First-principles data

1. Ru(PhEt)(chd) adsorbed on Ru(10-15), PhEt: ethylbenzene, chd: 1,3-cyclohexadiene: rev-vdW-DF2 (remark: a bond is so stretched that an adsorbate may be little more than its pieces; some starts fell apart, so it may be short-lived) shortest Ru-Ru bond length at the adsorbate/surface interface 2.54 Å, nearest-neighbour C_ads–Ru_surf distance 2.14 Å, longest carbon-carbon bond length in the adsorbate 1.54 Å, d(Ru–H) in the adsorbate 1.99 Å, d(Ru–C) in the adsorbate 2.14 Å